{"formula": "TaWGeSi3", "sg": "P4mm, tetragonal", "xc": "HSE", "density of states within about 0.2 eV of the Fermi energy [states/eV per atom]": 0.181}
{"formula": "InGaBi2S2", "sg": "Cm", "case": "+1.12% shear strain between [001] and [010]", "xc": "LDA", "calculated energy gap [eV]": 0.27}
{"formula": "Li2Tl2SSe3", "sg": "C2, monoclinic", "xc": "GGA-PBEsol", "bulk elastic modulus [GPa]": 32}
{"formula": "In2GaP2As", "sg": "C2", "xc": "GGA-PBEsol", "electron band mass [m0]": 0.04}
{"formula": "HfTiOS", "sg": "P-3m1, trigonal", "xc": "RPA@r2SCAN", "ΔE_f [eV per atom]": -1.87}
{"formula": "Y2Pt2Cd", "sg": "C2/m, monoclinic", "xc": "HSE", "density of states within about 0.4 eV of the Fermi energy [states/eV per atom]": 0.461}
{"formula": "AgBS2", "sg": "I-42d, tetragonal", "xc": "GGA-PBEsol", "Debye temperature from elastic wave velocities [K]": 284.1}
{"formula": "Zr6WPt", "sg": "I4/mmm, tetragonal", "case": "at 1.5 GPa", "xc": "GGA-PBEsol", "frequency of the lowest Γ-point optical mode (negative values denote imaginary frequencies) [1/cm]": 100.6}
{"formula": "B4N3P", "sg": "Pm, monoclinic", "xc": "HSE", "ΔE_f [eV per atom]": -0.58}
{"formula": "rock-salt TiC", "sg": "Fm-3m", "case": "+1% uniaxial strain along [110]", "xc": "HSE", "remark": "without LO-TO splitting", "highest phonon wavenumber at q = 0 (without LO–TO splitting) [1/cm]": 530}
{"formula": "SrMgPt2Al", "sg": "I-4m2, tetragonal", "case": "on the lattice of CaMgPt2Al", "xc": "GGA-PBEsol", "density of states within about 0.2 eV of the Fermi energy [states/eV per atom]": 0.386}
{"formula": "vacancy-ordered double perovskite Cs2SnBr6", "sg": "Fm-3m", "xc": "PBEsol+D3(BJ)-ATM", "frequency of the lowest Γ-point optical mode (negative values denote imaginary frequencies) [1/cm]": 37.37, "birefringence (n_e − n_o)": 0.000}